r2SCAN+rVV10 predicts that Al5Sb3Te3 [Pmm2] has a volume of 30.6 Å³/atom.
r2SCAN+U predicts that SrMnF4 [I41/a] has a volume of 14.7 Å³/atom.